DFT results

Task: estimate the HSEsol result for BaMnP2S8 [P-3].
Answer: net magnetization 0.25 μB/atom

Q: What does r2SCAN give for Al substituting for Si (site 4 of 5) in Sn3Si5 [P3m1] (20% Al)?
A: The DOS within ~0.4 eV of E_F is 0.212 states/eV per atom.

Q: What does HSE06 give for Mo_Sn in SnTi3 [Pm-3m] (1 out of 8)?
A: The energy of substitution is 1.26 eV.

Q: What does TPSS give for the (100) AcHO2 surface [P21/m] (t_film = 13.0 Å)?
A: The E_vac − E_VBM is 4.41 eV.

Task: estimate the r2SCAN result for Va_Mg^{0} (site 2 of 5) in CoMg13 [C2/m] (supercell size: 28 atoms).
Answer: DOS within ~0.4 eV of E_F 0.417 states/eV per atom

Task: estimate the r2SCAN+rVV10 result for Sr3Pd2As3 [Cmcm] (remark: doubtful: it includes the strain energy of another functional's geometry).
Answer: E_form -1.11 eV per atom

Q: What does BLYP give for Va_Ni^{0} in NiPtSb4 [P2/m] (24-atom host supercell, chemical potentials taken from the elemental phases) (remark: doubtful: it includes the strain energy of another functional's geometry)?
A: The energy of formation is 1.15 eV.

Task: estimate the HSE06 result for Va_O^{0} in a sheet of vanadium trifluoride oxide (supercell size: 40 atoms).
Answer: theoretical maximum gap around the Fermi energy 2.784 eV, theoretical E_LUMO − E_HOMO 1.946 eV and total spin magnetic moment of the cell 2 Bohr magnetons

Task: estimate the vdW-DF-cx result for platinous sulfide [P42/mmc].
Answer: theoretical maximum gap around the Fermi energy 0.295 eV and theoretical E_LUMO − E_HOMO 0.295 eV
In experiments on it, the optical gap is 0.8 eV (298 K).

Q: What does PBEsol give for Cu_Pd in ZnAgPdCa [R3m] (1 out of 8)?
A: The DOS within ~0.4 eV of E_F is 0.402 states/eV per atom.

Q: What does PBEsol give for the (010) SnAu9 surface [C2/m] (t_film = 4.2 Å)?
A: The specific surface energy is 1.06 J/m2.

Q: What does LDA give for the (010) GaBiO3 surface [Pmc21] (t_film = 11.8 Å)?
A: The electron affinity χ is 4.47 eV.